{"compound": "Ta2Mo5", "space_group": "#166", "system": "(0001) surface, 6.4 Å thick", "method": "r2SCAN+SOC", "remark": "doubtful", "average DOS within approximately ±0.2 eV of the Fermi level [states/eV per atom]": 0.816}
{"compound": "Y2Pd2Au", "space_group": "#127", "system": "(100) surface, 11.1 Å thick", "method": "DFT-LDA", "remark": "doubtful", "average DOS within approximately ±0.2 eV of the Fermi level [states/eV per atom]": 0.605}
{"compound": "Zr5C4N", "space_group": "#71", "system": "(010) surface, 7.0 Å thick", "method": "SG4", "average DOS within approximately ±0.2 eV of the Fermi level [states/eV per atom]": 0.215}
{"compound": "SrCa2Pd2", "space_group": "#127", "system": "(100) surface, 15.8 Å thick", "method": "r2SCAN meta-GGA", "average DOS within approximately ±0.2 eV of the Fermi level [states/eV per atom]": 0.324}
{"compound": "HgTl", "system": "(110) film, roughly 11 Å in thickness, outermost Hg sites occupied by Zn", "method": "WC", "average DOS within approximately ±0.2 eV of the Fermi level [states/eV per atom]": 0.476}
{"compound": "CaZn2GaSi", "system": "(100) film, slab thickness of about 8 Å, indexed in the ordered cell, Ca atoms nearest the surface replaced with La", "method": "OFR2", "remark": "doubtful", "average DOS within approximately ±0.2 eV of the Fermi level [states/eV per atom]": 0.223}
{"compound": "Nb3IrPt2", "space_group": "#123", "method": "vdW-DF-C09", "average DOS within approximately ±0.2 eV of the Fermi level [states/eV per atom]": 0.673}
{"compound": "Mg5Zn4Al4", "space_group": "#87", "system": "(101) surface, 7.6 Å thick", "method": "HSE06 hybrid DFT", "remark": "doubtful", "average DOS within approximately ±0.2 eV of the Fermi level [states/eV per atom]": 0.340}